With harmonic transition-state theory on optB88-vdW//rev-vdW-DF2, we obtain for HCOOH* → HCOO* + H* on Rh(111) with 2.5 Me-amd per nm² (1.57 nm² cell, Me-amd: N,N'-dimethylacetamidinate) (remark: the same calculation in rev-vdW-DF2 missed its lab check on clean surfaces' barriers; any barrier to entering the layer is left out) a log10 of the reactive uptake coefficient at 300 °C, excluding site blocking by the layer of 0.0.
Calculations on a Ga atom (bonded to 4 O; 3.32 Å from the defect) at an O vacancy holding one H (charge +1; as H on metal; the missing O was bonded to 4 Zn; nearest metals Zn at 2.0 Å, Zn at 2.0 Å, Zn at 2.9 Å, Zn at 2.9 Å and Zn at 3.3 Å) in amorphous In-Ga-Zn-O (In:Ga:Zn = 1:3:6) with DFT-r2SCAN (remark: not checked against measurements; a learned potential made the glass; without the cell's charged background, about 0.2 eV higher per unit of positive charge; with the core hole its sign may differ) yield a ΔE_B(Ga 1s, initial state) with respect to the pristine-film Ga average of 0.30 eV and an initial-state ΔBE(Ga 1s) vs. the same atom without the defect of -0.03 eV.
Calculations on a metal with a share of the trapped electrons at an O vacancy (charge 0) in amorphous In-Ga-Zn-O (In:Ga:Zn = 1:3:2) with LAK ΔSCF on r²SCAN geometries (remark: not checked against measurements; a learned potential made the glass; some sites include a lasting rearrangement of the glass) yield an avg. ΔBE(In 3d) (15 In sites, vs. mean In BE of the defect-free film) of -0.34 eV, a minimum In 3d core-level shift (CLS) across 15 In sites, referenced to the mean In binding energy in the defect-free film of -0.69 eV, an In 3d core-level binding energy shift relative to the In average in the defect-free film (maximum over 15 sites where the atom is In) of 0.10 eV, a dispersion (1 s.d.) of indium 3d core-level shifts among the 15 such sites occupied by indium of 0.22 eV, a mean shift in In 3d core-electron binding energy (ΔCEBE) across the 6 sites whose first coordination shell is 3 O, measured from the In average in the defect-free film of -0.34 eV and a mean shift in In 3d core-electron binding energy (ΔCEBE) across the 7 sites whose first coordination shell is 4 O, measured from the In average in the defect-free film of -0.30 eV.
Calculations on the reaction 2 N (adatoms) → N2(g) (desorption of a group V dimer) at two adatoms in neighbouring hollows (bare N and bare N) on clean GaN(0001) with N adatoms, strained by −3.0% in its plane (not counting the cost of moving one adatom there from the 2×2 pattern, 0.99 nm² cell) with rev-vdW-DF2//r²SCAN+rVV10 (remark: not checked against measurements; a spin crossing wasn't calculated; its electronic state is in doubt; the forward barrier counts from a state in which a bond has already changed) yield an energy barrier measured from an intermediate of 2.84 eV.
Calculations on the gas-phase silylation Ni(tmeda)Cl2 + SiH2Cl2 → Ni(SiHCl2)(tmeda)Cl + HCl (tmeda: tetramethylethylenediamine) with transition-state theory with Eckart tunneling on PBE0-D3(BJ)//ωB97X-D3(BJ) (ωB97X-V for some structures) (remark: not checked against measurements; needs a change of spin, so may be far slower) yield a common logarithm of the limiting high-pressure second-order rate constant in cm³/(molecule·s) at 100 °C via the triplet pathway of -30.8, a common logarithm of the limiting high-pressure second-order rate constant in cm³/(molecule·s) at 200 °C via the triplet pathway of -27.5, a common logarithm of the limiting high-pressure second-order rate constant in cm³/(molecule·s) at 300 °C via the triplet pathway of -25.4 and a common logarithm of the limiting high-pressure second-order rate constant in cm³/(molecule·s) at 400 °C via the triplet pathway of -23.9.
Calculations on tmm adsorbed on Al-terminated NiAl(100) (tmm: trimethylenemethane) with RPBE//rev-vdW-DF2 (remark: the same calculation in rev-vdW-DF2 missed its lab check) yield a ΔE_form (ref. CH₄(g) and H₂(g)) of 3.01 eV.
With harmonic transition-state theory on optB88-vdW//rev-vdW-DF2, we obtain for Al(CH₃)₃Cl* dissociation into Al(CH₃)₂Cl* and CH₃* on Mo(321) (remark: the same calculation in rev-vdW-DF2 missed its lab check on barriers; no saddle, as the path falls straight to the products; further bonds break past the saddle) a log10 of the rate constant of the forward reaction in s⁻¹ at 200 °C of 11.5, a log10 of the rate constant of the forward reaction in s⁻¹ at 300 °C of 11.6, a log10 of the rate constant of the forward reaction in s⁻¹ at 400 °C of 11.6 and a log₁₀(k_−1/s⁻¹), reverse step, per site with θ = 1 for each reacting adsorbate, T = 300 °C of -0.5.
With harmonic transition-state theory on rev-vdW-DF2, we obtain for the elementary step HI* → H* + I* on the Si-terminated NbSi₂(101̄2) surface bearing 9.8 pre-adsorbed Si per nm² (1.53 nm² cell) (remark: this method missed its lab check on clean surfaces' barriers; an adsorbed state may be short-lived; no saddle, as the path falls straight to the products) a log10 of the rate constant of the forward reaction in s⁻¹ at 200 °C of 13.0, a log10 of the rate constant of the forward reaction in s⁻¹ at 300 °C of 12.8 and a log10 of the rate constant of the forward reaction in s⁻¹ at 400 °C of 12.6.
With r²SCAN on r²SCAN+rVV10 geometries, we obtain for a surface O atom (bonded to O and 3 Hf; 3.4 Å below the adsorbate-free surface's top heavy atom) beside reacted F2 (split into 2 × F (on Hf)) on surface-hydroxylated m-HfO₂(001) (7.6 OH_br/nm²) (coverage 0.95 per nm²) (remark: other products may be lower; less sure, as electrons probably drifted into a level that the hole pulls down) a Bader charge on core-ionised O, counting the hole's positive charge of -0.47 e.
With rev-vdW-DF2, we obtain for H2O adsorbed on Hf/N-terminated HfN(100) (remark: this method missed its lab check on binding energies) a ΔG_ads (harmonic approximation, 200 °C, 10 Pa) of 0.28 eV, a ΔG_ads (harmonic approximation, 300 °C, 10 Pa) of 0.49 eV and a ΔG_ads (harmonic approximation, 400 °C, 10 Pa) of 0.70 eV.
Calculations on tantalum incorporated on the hafnium sublattice neighboring silicon incorporated on the hafnium sublattice in ordered Hf₀.₅Zr₀.₅O₂ (Pc, monoclinic) (polar orthorhombic phase, Hf and Zr in alternate (001) planes, charge 0, spin 1/2, about C1 symmetry, nucleus: O with 1 Ta at 2.10 Å, 2 Zr at 2.15 to 2.20 Å and 1 Hf at 2.26 Å, 2.1 Å from the atom with the most spin) with DD-PBE0 on HSE06 geometries (remark: this charge is never the stable one) yield an isotropic hyperfine interaction with the oxygen-17 nucleus of 1.13 MHz, a ¹⁷O dipolar hyperfine coupling T (A∥ = a_iso + 2T) of -3.79 MHz and a Voronoi spin population of the atom of 0.043 electrons.
With LAK on r²SCAN geometries, we obtain for an O atom (bonded to 2 In and 2 Zn; 2.90 Å from the defect) at interstitial H (charge -1; as a hydroxyl; nearest metals Zn at 2.2 Å, In at 2.4 Å, In at 2.5 Å, In at 2.7 Å and In at 3.1 Å) in a-In-Zn-O (cation ratio In:Zn = 5:1) (remark: such values missed their lab check; a learned potential made the glass; the structure isn't a minimum in HSE06; it may ionize in a larger cell; metals trap two of the electrons, and in HSE06 such forms are almost never as stable as charge +1; includes a lasting rearrangement of the glass; the sign means little, as η is near 1) a ¹⁷O QCC (C_Q) of -3.21 MHz.
With DFT-HSE06, we obtain for S replacing a dangling-bond N atom whose back-bonds go to two Si and one Ga, near an interface of Si₃N₄ on polar GaN (1.3 Å into the amorphous Si3N4 from interface 1, the Ga face, (0001), of GaN against Si3N4) (remark: one site in one model) a total spin magnetization in charge state 0 of 0.00 μB, a nearest-neighbour distance of the S atom (S–Si), q = 0 of 2.097 Å and an intrinsic atomic orbital charge, S atom, q = 0 of -0.24 e.
Calculations on the carbon vacancy neighboring phosphorus incorporated on the carbon sublattice in 4H-SiC (on the hexagonal site of C and the hexagonal site of C, net spin 1 μB at charge 0 and 0 μB at charge -1) with DFT-r2SCAN (remark: one charge is never the lowest (negative U); such energies were too low in their lab check) yield a vertical emission energy for recombination of a conduction band electron with the defect in charge state 0 of 0.15 eV, a vertical absorption energy for exciting an electron from the defect at charge -1 to the conduction band of 1.38 eV, a vertical optical emission energy, defect to valence band, charge -1 before capture of 1.23 eV and a vertical excitation energy from the VBM to the defect level, initial charge state 0 of 2.46 eV.
Calculations on a C atom (in C2H5S; bonded to 2 H, C and S) of reacted EtSH (split into C2H5S (on Ni) and H (on Ni)) on adsorbate-free Ni (111) facet (coverage 1.20 per nm²) with r²SCAN ΔSCF on r²SCAN+rVV10 geometries (remark: its lab check passed, but had no case like this; other products may be lower) yield an E_B(C 1s) (E_F = 0, calibrated to one experimental line) of 284.92 eV.
With r²SCAN+rVV10, we obtain for the band of the in-plane vibration of H bonded to three Ru (the higher in wavenumber of 2 such; one mode per cell) at the reacting site before the step C5H5* + H* → CpH (earlier: CpH dissociates at a bond to H) on bare (0001)-oriented Ru (1.0 nm² cell) (remark: such values missed their lab check in r2SCAN+rVV10) a harmonic vibrational wavenumber ν̃ of 936 cm-1 and a harmonic frequency ω of the deuterated analog (D for H) of 663 cm-1.
With PBEsol on r²SCAN+rVV10 geometries, we obtain for a T-phase (P42/nmc) ZrO₂ (101) film with 6 layers of metal ions and vacuum on both sides (indexed on a 3.6 × 3.6 × 5.2 Å cell, bare, doped with 2 Lu for Zr and 1 O vacancy per 45 Å² cell, dopants in the outermost cation layer) (remark: the same calculation in r2SCAN+rVV10 missed its lab check; the doped film is only metastable with the dopants in the middle) a Lu segregation energy from the middle of the slab, negative values favourable of -0.337 eV per Lu.
With r²SCAN with half a core hole, we obtain for an O atom (neighbours Ga at 1.83 Å (which has 4 O), Ga at 1.83 Å (4 O), Zn at 2.00 Å (5 O)) in a-Ga-Zn-O (cation ratio Ga:Zn = 1:2) (defect-free, quenched sample 4, 1 eV broadening, energy scale calibrated to ZnO's measured peak) (remark: such values missed their lab check; a learned potential made the glass) an oxygen K-edge photoabsorption onset (defined by σ reaching 0.25 Mb) of 532.87 eV, an O K-edge absorption centroid position in the 528–548 eV window of 539.23 eV, an oxygen K-edge absorption peak energy (1st of 3 peaks) of 536.1 eV, a position of the 2nd of 3 oxygen K-edge absorption peaks of 539.6 eV and an O K-edge absorption peak energy (3rd of 3 peaks) of 542.4 eV.
With r²SCAN+rVV10, we obtain for a bilayer of GaSe-type GaInTe2 (Te-Ga-In-Te from the bottom) in AbbA BccB stacking (sites lettered from the bottom, anions in capitals) (remark: not checked against measurements) a theoretical E_g of 1.21 eV.
Calculations on interstitial arsenic in rhombohedral perovskite LaAlO₃ (in the growth that favours it most, with chemical potentials relative to the elements of 0 eV for As) with r²SCAN with HSE06 band edges (remark: a lower state may be missing; the guest may have taken a host atom's site; not converged with the cell's size; not checked against measurements) yield a defect formation energy at the valence band maximum (q = -3) of 22.51 eV.
With HSE06 on r²SCAN geometries, we obtain for a Ga atom (neighbours O at 1.83, 1.90, 2.00 and 2.00 Å; nearest metal Ga at 2.83 Å; 2.13 Å from the defect) at an O vacancy (charge +1; the missing O was bonded to 3 Ga; nearest metals Ga at 1.6 Å, Ga at 2.1 Å, Ga at 2.2 Å, Ga at 3.1 Å and Zn at 3.3 Å) in a-Ga-Zn-O (cation ratio Ga:Zn = 2:1) (remark: not checked against measurements; a learned potential made the glass; this method's Ga and In couplings were 30 to 70% too small in two measured radicals; the isotropic part lacks core polarization; this form is never the stable one in HSE06) a ⁶⁹Ga isotropic hyperfine coupling constant of 270 MHz, a ⁶⁹Ga principal hyperfine coupling (smallest in magnitude) of 240 MHz, an intermediate-magnitude principal value of the ⁶⁹Ga hyperfine tensor of 241 MHz and a ⁶⁹Ga hyperfine principal value (largest in magnitude) of 329 MHz.
With r²SCAN ΔSCF on r²SCAN+rVV10 geometries, we obtain for a C atom (in C3H9Si; bonded to 3 H and Si; C-Si 1.86 Å; one of 2 alike) of reacted SiMe3Cl (split into C3H9Si (on O) and Cl (on Ti)) on bare (110) surface of rutile TiO₂ (coverage 0.87 per nm²) (remark: not checked against measurements; other products may be lower) a ΔBE(C 1s) vs. C bonded to 3 H and 1 Si in Me3SiCl(g) of -1.02 eV, an initial-state contribution to the C 1s core-level binding-energy shift relative to C bonded to 3 H and Si in gaseous SiMe3Cl of 0.16 eV and a final-state component of the C 1s XPS shift relative to C with 3 H and Si neighbors in gaseous chlorotrimethylsilane of -1.18 eV.
With DFT-r2SCAN, we obtain for MgF₂ (P4₂/mnm, tetragonal) (rutile-type structure, in tension along [001], other stresses relaxed) a transverse strain perpendicular to the loading direction and to [100] at 15% tensile strain of -3.5 % and a transverse strain perpendicular to the loading direction and to [100] at 17.5% tensile strain of -4.0 %.
Calculations on Fe-doped wurtzite AlN with Fe on 4.17% of cation sites (stress-free, one quasi-random Al46Fe2N48 cell, lowest unconstrained path found for polarization reversal in 48 formula units) with HSE06 on r²SCAN+rVV10 geometries (remark: not checked against measurements) yield a polarization switching barrier of 89.8 meV per formula unit.